PbSiGe2 (space group P3m1), -1.5% biaxial strain in the (0001) plane by PET-MAD-S 1.6 (machine-learned potential) => atomic volume 25.8 Å³ per atom